First-principles data

Crystal & Space group & Functional & Result \\
\hline
LiHgSi3B3O12 & P-1 & r2SCAN & calculated density 3.99 g/cm3; formation energy ΔEcp relative to the most competing phases 55 meV per atom; atomisation energy per atom 5.95 eV per atom \\
orthorhombic Ir2NiPt6 & Immm & r2SCAN & magnetic moment 0.4 μB/atom \\